Simulation summary

CuAg [P2<sub>1</sub>/m] by DFT (LDA) => computed energy band gap 0.00 eV
hexagonal La<sub>2</sub>O<sub>3</sub> by DFT-HSE06 => computed energy band gap 5.28 eV; vs observed: band gap = 5.5 eV
Cd2ZnS3 [Cc] by r2SCAN0 => computed energy band gap 3.46 eV
NbMoRuCo [F-43m] by DFT-PBEsol => computed energy band gap 0.00 eV
Sr<sub>2</sub>Ni<sub>3</sub>Sb<sub>4</sub> [P-4m2] by DFT-PBEsol => computed energy band gap 0.00 eV
SrMgZnF<sub>6</sub> [P312], -0.5% (0001) biaxial strain by DFT-PBEsol => computed energy band gap 5.29 eV
Zn<sub>3</sub>STe<sub>2</sub> [P3m1] by HSEsol => computed energy band gap 1.10 eV
TaF<sub>3</sub>Br [C2/m] by r2SCAN+D3(BJ) => computed energy band gap 2.08 eV
Ta8Nb3 [C2/m], -3% biaxial strain in the (001) plane, other dimensions held by DFT-PBEsol => computed energy band gap 0.00 eV
BaV<sub>3</sub>O<sub>8</sub> [P2<sub>1</sub>/m] by DFT-HSE06 => computed energy band gap 2.77 eV
Cr<sub>6</sub>AgSe<sub>8</sub> [R-3] by DFT-HSE06 => computed energy band gap 0.00 eV
Ti<sub>2</sub>Br<sub>5</sub>F [Amm2] by HSE06+D3 => computed energy band gap 1.62 eV
Mo3Nb7 [C2/m] by DFT-PBEsol => computed energy band gap 0.00 eV
SnTe [Pnma] by DFT-HSE06 => computed energy band gap 0.70 eV; vs observed: SnTe (NaCl type, Fm-3m): band gap = 0.18 eV (300 K)
CH<sub>7</sub>P<sub>7</sub>O<sub>4</sub> [Pc] by DFT (LDA) => computed energy band gap 1.09 eV
Ag2CuAl5 [Cmmm], -2.25% biaxial strain in the (010) plane, other dimensions held by DFT-r2SCAN => computed energy band gap 0.00 eV